Computed values

* trigonal ZnSiN2 (P3m1, trigonal): DFT (LDA) lowest ω_opt(Γ) (< 0 if imaginary) 162.4 cm^-1
* tetragonal Ti2VC3 (I4/mmm, tetragonal): DFT-PBEsol lowest ω_opt(Γ) (< 0 if imaginary) 258.1 cm^-1